DFT results

Task: estimate the optB88-vdW result for Hg4At3Br5 (Cm) (remark: doubtful: it includes the strain energy of another functional's geometry).
Answer: alloy formation enthalpy from the Cmc21 parent compounds HgAt2 and HgBr2 5.885 meV/atom